Calculated properties

formula	symmetry	case	method	result	measured
potassium hexafluororuthenate(V)	R$\bar{3}$	-	r²SCAN	density 3.65 g/cm³; energy above competing phases -165 meV/atom; cohesive energy 3.94 eV/atom	-
tin monoxide	P2$_{1}$/c	-	optB86b-vdW	density 5.69 g/cm³; energy above competing phases 28 meV/atom	SnO (P4/nmm): density = 6.45 g/cm³ (given as specific gravity)
ZnMoN$_{2}$	P6$_{3}$mc	-	r²SCAN	density 7.52 g/cm³; cohesive energy 4.59 eV/atom	-
Hg$_{3}$Se$_{2}$F$_{2}$	I2$_{1}$3	-	r²SCAN+rVV10	density 9.28 g/cm³; energy above competing phases -45 meV/atom; cohesive energy 2.25 eV/atom	-
Ti$_{7}$CrFe$_{8}$	Pm$\bar{3}$m	-	PBEsol	density 7.10 g/cm³; states at Fermi level 0.49 per eV per atom	-
ordered Mn$_{2}$Ga$_{0.5}$Al$_{0.5}$	P4/mmm	-	PBEsol	density 7.79 g/cm³; states at Fermi level 1.03 per eV per atom	-
LiPb$_{2}$NbO$_{5}$	P4mm	-	vdW-DF-cx	density 7.38 g/cm³; energy above competing phases 62 meV/atom	-
B19 MoPt	-	-	r²SCAN+D4	density 16.09 g/cm³; energy above competing phases -60 meV/atom; states at Fermi level 0.69 per eV per atom	MoPt (phase not stated): density = 15.7 g/cm³ (approximate)
Y$_{2}$H$_{5}$Cl	R3m	-	r²SCAN+D4	density 3.65 g/cm³; energy above competing phases 58 meV/atom	-
KGaF4	P-6	-	r²SCAN	density 3.34 g/cm³; energy above competing phases 41 meV/atom; cohesive energy 4.19 eV/atom	-
NpCo$_{2}$Ge$_{2}$	I4/mmm	-	r²SCAN	density 10.22 g/cm³; energy above competing phases -45 meV/atom; cohesive energy 4.76 eV/atom; states at Fermi level 0.51 per eV per atom	-
Li$_{3}$Ni$_{2}$RhO$_{6}$	C2/m	-	r²SCAN	density 5.34 g/cm³; energy above competing phases 10 meV/atom; cohesive energy 4.55 eV/atom; states at Fermi level 0.22 per eV per atom	-
SrZnAs2	Imm2	-	r²SCAN	density 5.44 g/cm³; energy above competing phases 23 meV/atom; cohesive energy 3.09 eV/atom; states at Fermi level 0.042 per eV per atom	-
Y$_{2}$FeRh$_{3}$	P6$_{3}$/mmc	-	r²SCAN	density 8.57 g/cm³; energy above competing phases 36 meV/atom; cohesive energy 5.52 eV/atom; states at Fermi level 0.62 per eV per atom	-
LiBePS$_{4}$	P$\bar{4}$2c	-	r²SCAN+rVV10	density 2.24 g/cm³; energy above competing phases 51 meV/atom; cohesive energy 3.85 eV/atom	-
VNiAs	P$\bar{6}$2m	-	r²SCAN	density 7.71 g/cm³; cohesive energy 4.56 eV/atom; states at Fermi level 0.807 per eV per atom	-
SrCaCuO$_{3}$	Imm2	-	r²SCAN	density 4.92 g/cm³; energy above competing phases 20 meV/atom; cohesive energy 5.06 eV/atom	-
Ta$_{4}$BP	I422	-	r²SCAN	density 14.60 g/cm³; energy above competing phases 119 meV/atom; cohesive energy 7.55 eV/atom; states at Fermi level 0.42 per eV per atom	-
PbZr$_{5}$Te$_{3}$Se	P3m1	-	r²SCAN	density 7.95 g/cm³; energy above competing phases 79 meV/atom; cohesive energy 4.99 eV/atom; states at Fermi level 0.40 per eV per atom	-
HgC2F6	R-3m	-	r²SCAN+rVV10	density 4.51 g/cm³; energy above competing phases 253 meV/atom; cohesive energy 3.85 eV/atom	-
Zr$_{5}$S$_{9}$Cl$_{2}$	C2/m	-	r²SCAN	density 3.37 g/cm³; energy above competing phases 37 meV/atom; cohesive energy 5.41 eV/atom	-
NaLuSe$_{2}$	P6$_{3}$/mmc	-	r²SCAN	density 5.86 g/cm³; energy above competing phases 51 meV/atom; cohesive energy 4.50 eV/atom	-
P$_{2}$S$_{8}$	C2/c	-	r²SCAN+D4	density 2.18 g/cm³; energy above competing phases 88 meV/atom	-
TiMn2	Fd-3m	no spin	r²SCAN	density 7.05 g/cm³; cohesive energy 3.67 eV/atom; states at Fermi level 1.672 per eV per atom	-
FeF6	R-3	-	r²SCAN+U	density 3.06 g/cm³; energy above competing phases 122 meV/atom; states at Fermi level 1.29 per eV per atom	-
AlCrF5	C2/c	-	r²SCAN+rVV10	density 3.53 g/cm³; energy above competing phases 42 meV/atom; cohesive energy 5.09 eV/atom	-
Mn$_{7}$Al$_{2}$O$_{10}$	P1	-	r²SCAN+U	density 4.01 g/cm³; energy above competing phases 86 meV/atom	-
LiV$_{4}$O$_{8}$	I$\bar{4}$m2	-	r²SCAN	density 4.02 g/cm³; energy above competing phases 93 meV/atom; cohesive energy 5.86 eV/atom; states at Fermi level 0.06 per eV per atom	-
K2TiSiO5	C2/m	-	r²SCAN	density 2.38 g/cm³; energy above competing phases 40 meV/atom; cohesive energy 5.60 eV/atom	-
UO2(OH)2	P21/c	-	r²SCAN+rVV10	density 5.75 g/cm³; energy above competing phases 13 meV/atom; cohesive energy 5.46 eV/atom	UO2(OH)2 (ε, monoclinic): density = 5.56 g/cm³ (X-ray density, X-ray powder diffraction)
CrWO$_{3}$F$_{3}$	R3	-	r²SCAN	density 5.40 g/cm³; energy above competing phases 1 meV/atom; cohesive energy 5.53 eV/atom	-
VHPO$_{4}$	Cmcm	-	r²SCAN+U	density 3.89 g/cm³; energy above competing phases 158 meV/atom	-